First-principles data

Compound  Functional  Remark  Zero-point correction to the translocation barrier relative to the initial adsorption site [eV]
one Se atom on free-standing graphene with a divacancy whose 4 rim atoms each carry one H  r2SCAN+rVV10  the atom probably desorbs more easily than it passes  0.01